Computed values

Q: What does r²SCAN+rVV10 give for orthorhombic IrOsSbTeS$_{2}$ [Pca2$_{1}$]?
A: The ΔH$_{f}$ is -0.42 eV per atom.

Q: What does DFT (r2SCAN) give for FeGe2 [I4/mcm]?
A: The ΔH$_{f}$ is 0.09 eV per atom.

Task: estimate the r²SCAN+rVV10 result for hexagonal Sr$_{5}$V$_{3}$O$_{13}$ [P$\bar{6}$].
Answer: volume 15.3 Å³ per atom

Task: estimate the r²SCAN+rVV10 result for the (001) surface of PtRuSbTe3 [P21].
Answer: surface energy σ 0.73 J m⁻²

Q: What does DFT (r2SCAN) give for RbLi5Mg3V4Si16O48 [P-1]?
A: The volume is 12.6 Å³ per atom.

Task: estimate the r²SCAN, without spin-orbit coupling, over all directions result for orthorhombic LiGaS$_{2}$ [Pna2$_{1}$].
Answer: conduction-band effective mass 0.45 m₀

Task: estimate the DFT (r2SCAN) result for trigonal Ta$_{3}$Pt$_{3}$WSe$_{6}$S$_{8}$ [P312].
Answer: D$_{calc}$ 7.24 g/cm3, signed distance to the hull of all other phases (positive above) 15 meV/atom, cohesive energy (E$_{coh}$) 4.98 eV per atom and Fermi-level density of states 0.38 per eV per atom

Task: estimate the DFT (r2SCAN) result for Na2Mo4O13 [P-1].
Answer: magnetic moment per atom 0.00 Bohr magnetons per atom

Q: What does DFT (r2SCAN) give for the (2 1 1) face of pyrochlore La$_{2}$Hf$_{2}$O$_{7}$ [Fd$\bar{3}$m]?
A: The surface energy σ is 1.88 J m⁻².

Task: estimate the DFT (r2SCAN) result for the (0001) face of trigonal NiPt [P3m1] (slab: large).
Answer: r2SCAN-calculated fluorine adsorption energy ΔE_F 0.89 eV

Q: What does DFT-PBEsol give for hexagonal Ge$_{2}$Nb$_{9}$S$_{6}$ [P$\bar{6}$2m]?
A: The D$_{calc}$ is 6.34 g/cm3, the signed distance to the hull of all other phases (positive above) is 55 meV/atom and the Fermi-level density of states is 0.57 per eV per atom.

Q: What does DFT (r2SCAN) give for the (130) surface of K3Er2IrS6 [C2/m]?
A: The surface energy σ is 0.62 J m⁻².

Q: What does DFT (r2SCAN) give for the (1 $\bar{1}$ 0) face of triclinic Gd$_{12}$YCu$_{3}$O$_{24}$ [P$\bar{1}$]?
A: The surface energy σ is 0.84 J m⁻².

Task: estimate the hybrid DFT (HSE06) result for tetragonal MgNi$_{2}$O$_{4}$ [I4$_{1}$/amd].
Answer: volume 9.8 Å³ per atom

Task: estimate the DFT (r2SCAN) result for a neutral missing O atom (v$_{\mathrm{O}}$) in tetragonal MnTi$_{3}$O$_{6}$ [I4$_{1}$/amd].
Answer: change in total cell magnetization due to one vacancy 1.37 μ_B

Q: What does DFT (r2SCAN) give for orthorhombic ScZr$_{2}$Co$_{3}$Sb$_{3}$ [Imm2]?
A: The D$_{calc}$ is 7.62 g/cm3, the signed distance to the hull of all other phases (positive above) is 57 meV/atom, the cohesive energy (E$_{coh}$) is 4.84 eV per atom and the Fermi-level density of states is 0.85 per eV per atom.